Calculations on Rh(C2H5)Cl2* dissociation into RhCl2* and C2H5* on Rh(111) with r²SCAN+rVV10//rev-vdW-DF2 (remark: the same calculation in rev-vdW-DF2 missed its lab check; the slab's lower magnetic state isn't used) yield a forward activation barrier from the adsorbed reactant of 0.50 eV.
Calculations on a surface O atom (bonded to 2 Hf, and to B of the adsorbate; 0.6 Å below the adsorbate-free surface's top heavy atom) beside intact adsorbed BCl3 on OH-terminated m-HfO2(-111) (terminal OH: 2.3 nm⁻², bridging OH: 2.3 nm⁻²) (areal coverage of 0.76 per square nanometer) with r²SCAN ΔSCF on r²SCAN+rVV10 geometries (remark: its lab check passed, but had no case like this; a bond of the surface opens) yield an EB(O 1s) (adsorbate-free surface E_vac = 0, calibrated to one experimental line) of 536.22 eV, an O 1s relative binding energy (substrate line set to zero) of 1.02 eV, an O 1s initial-state shift vs. the substrate line of 0.33 eV and a final-state contribution to the O 1s core-level shift relative to the substrate peak of 0.69 eV.
Calculations on a peroxide-type STH defect (q = +2) in a-InGaZnO (In/Ga/Zn = 1/1/2) (within a few Å of an O atom contributing to the VBM, initially fourfold coordinated by Ga (1.82 Å) and Zn (1.90, 2.03, 2.22 Å)) with HISS (remark: a learned potential made the glass; not checked against measurements, and a related check on crystals missed; a single hole may be bound too weakly; one site in one model; includes a lasting rearrangement of the glass) yield an effective correlation energy U_eff of -0.02 eV.
Calculations on a freestanding corundum-type Al2O3 (α phase, R-3c) nanosheet with (0001) faces and a thickness of 8 cation layers (indexed with a = 4.8 Å, b = 4.8 Å, c = 13.0 Å, coverage of 1 HCl per 20 Å² on each surface) with r²SCAN+rVV10 (remark: not checked against measurements) yield an effective CN in cation plane 1, numbered from the surface inward and averaged over both faces of 4.8, an effective CN in cation plane 2, numbered from the surface inward and averaged over both faces of 5.8, an effective CN in cation plane 3, numbered from the surface inward and averaged over both faces of 5.8 and an effective CN in cation plane 4, numbered from the surface inward and averaged over both faces of 5.8.